First-principles data

* Ni4P2Y (space group No. 136): r²SCAN shear modulus 85 GPa, Young's modulus 220 GPa
* KNaZn3O4 (space group Cm): r²SCAN shear modulus 33 GPa, Young's modulus 87 GPa